Simulation summary

LDA run on LaO2 (Amm2) (remark: doubtful: it includes the strain energy of another functional's geometry) finished: formation enthalpy = -3.1 eV/atom
BEEF-vdW run on Rh2ZnGe(110) (P4/mmm), film thickness 8.5 Å (remark: doubtful: it includes the strain energy of another functional's geometry) finished: surface formation energy = 1.1 J/m²
rVV10 run on PuCoC2(010) (Amm2), film thickness 4.5 Å finished: calculated band gap = 0.0 eV
PET-OMAD-S (machine-learned potential) run on Ga6PAs2Sb3 (P1), neutral Ga-site vacancy (V_Ga) (site 2 of 6), 24 atoms per supercell, pure elements as reference finished: E_f = 1.9 eV
PET-OMat-S (machine-learned potential) run on MoReS2Te2(110) (Imm2), film thickness 15.0 Å finished: surface formation energy = 0.5 J/m²
SG4 run on BaPdRhGe2 (I-4m2), Au substituting for Pd, 1 in 5 (remark: doubtful: it includes the strain energy of another functional's geometry) finished: substitutional energy = 0.9 eV
LDA run on ScAl2Si2(11-20) (P-3m1), film thickness 10.3 Å finished: calculated band gap = 0.0 eV
PBEsol run on K2Hg2SO3Cl4 (P21/m), neutral O-site vacancy (V_O) (2-fold site), 24 atoms per supercell, pure elements as reference finished: E_f = 2.5 eV
r2SCAN run on ordered Sn0.5Ge6.5C (Cm), substitutional Al impurity at the Ge site (Al_Ge) (site 1 of 13), sublattice concentration 1/39 finished: substitutional energy = 0.1 eV
PBEsol run on CoGeTe (Pbca) finished: calculated band gap = 0.0 eV; vs measured: band gap = 0.6 eV (orthorhombic, approximate)
MACE-MPA-0 (machine-learned potential) run on ScRu2Ga2 (P4/mbm), Ge substituting for Ga, 1 in 12 finished: substitutional energy = 0.1 eV
r²SCAN+D3(BJ)-ATM run on SnPt2O6 (C2/m), isolated sheet, 2 monolayers finished: directionally averaged hole effective mass (harmonic mean) = 2.091 m_0